Calculations on a substitutional Sn impurity at the Ga site (SnGa) (site 2 of 3) in Ca2Pd3AuGa4 [C222] (1/12 substitution) with OFR2 (remark: doubtful: it includes the strain energy of another functional's geometry) yield a substitution energy of 0.2 eV. With MEAM (force field), we obtain for Co3Ni(11-20) surface [R-3m] (t_film = 4.9 Å) an E_surf of 2.0 J m-2. With optB88-vdW, we obtain for Sr4RhAg(010) surface [C2/c] (t_film = 14.4 Å) (remark: doubtful: it includes the strain energy of another functional's geometry) an E_surf of 0.6 J m-2. Calculations on Ta2Mo5 [R-3m] with GGA-PBEsol yield a formation energy of -0.1 eV per atom. Calculations on V5Se4 [I4/m] with LDA yield a density of electronic states g(E) within roughly 0.4 eV on either side of the Fermi level of 0.785 states/eV per atom. Calculations on LiTl2TiCl6(10-10) surface [R-3] (t_film = 8.0 Å) with GGA-PBEsol yield a magnetization M of 0.1 μB per atom. Calculations on ScPt5Sb [P4/mmm] with r²SCAN yield a unit-cell edge length a of 4.025 Å, a c of 7.472 Å, a volumetric mass density of 15.67 g/cm3, an average nearest-neighbour interatomic distance of 2.721 Å and an average nearest-neighbor distance around Sb (CN = 8) of 2.686 Å. With AM05, we obtain for a neutral Ca monovacancy (VCa) in Ca2LuSbO6 [R-3] (40 atoms per supercell, pure elements as reference) (remark: doubtful: it includes the strain energy of another functional's geometry) a ΔEf of 8.8 eV. With PET-OMat-S (machine-learned potential), we obtain for SrPdIn(001) surface [Pnma] (t_film = 16.9 Å) an E_surf of 0.7 J m-2. Calculations on a neutral P interstitial (P_i) in ordered In0.375Ga0.25Al0.375P [Pm] (simulation box of 32 atoms) with DD-r2SCANH yield a calculated energy gap between occupied and unoccupied states of 0.000 eV. Calculations on BaTeSe2(001) surface [C2/c] (t_film = 10.8 Å) with GGA-PBEsol yield a CBM depth below vacuum of 4.2 eV. With GGA-PBEsol, we obtain for Al6As5P [Cm] a formation energy of -0.5 eV per atom. Calculations on RbKMnF6(110) surface [F-43m] (t_film = 5.9 Å) with vdW-DF-C09 (remark: doubtful: it includes the strain energy of another functional's geometry) yield an E_surf of 0.3 J m-2. With mBEEF, we obtain for Ti2VSe6 [C2/m] a magnetization M of 0.2 μB per atom. Calculations on BaGa2Ge2(010) surface [Cmcm] (t_film = 10.7 Å) with r²SCAN yield an average nearest-neighbour interatomic distance of 2.707 Å, a vertical distance between the film's topmost and bottommost nuclei of 8.629 Å and a shortest nearest-neighbor distance of 2.474 Å. Calculations on PbGeSn2Se3Te [Amm2] with r2SCAN+rVV10 yield a volumetric mass density of 6.664 g/cm3, an average nearest-neighbour interatomic distance of 2.727 Å, a unit-cell edge length a of 8.627 Å, a lattice parameter b of 4.266 Å, a c of 11.94 Å and an average nearest-neighbor distance around Pb (CN = 5) of 3.127 Å. With HSE, we obtain for ScZn2Ga2(100) surface [I4/mmm] (t_film = 7.8 Å) (remark: doubtful) a density of electronic states g(E) within roughly 0.2 eV on either side of the Fermi level of 0.407 states/eV per atom. Calculations on TaSnSe2 [P63/mmc] with rev-vdW-DF2 yield a calculated band-gap energy of 0.0 eV. With HSE, we obtain for Fe6PdNi5 [Cmmm] a calculated band-gap energy of 0.0 eV. Calculations on Ti substituting for Cd in CdIn2O4 [I41/amd] (1 in 4) with r2SCAN+D3(BJ)-ATM yield a calculated widest band gap in the vicinity of the Fermi level of 1.589 eV and a calculated energy gap between occupied and unoccupied states of 0.000 eV. With GGA-PBEsol, we obtain for Mo4Rh8Co3Ni [Cm] a magnetization M of 0.1 μB per atom. Calculations on Zr2Ti3N5 [Immm] with r²SCAN yield a V/N of 11 A^3/atom. Calculations on ordered RbAuSe0.5Te0.5(010) surface [Amm2] (t_film = 14.0 Å) with HSE (remark: doubtful: the cells may differ in a second way, such as a distortion that only some of them made, so their differences needn't come from the stated change) yield a CBM depth below vacuum of 2.3 eV. Calculations on a substitutional Si impurity at the P site (SiP) (site 2 of 2) in Al7P2As3Sb2 [R3m] (1/8 substitution) with HSE yield a calculated widest band gap in the vicinity of the Fermi level of 0.926 eV and a calculated energy gap between occupied and unoccupied states of 0.000 eV.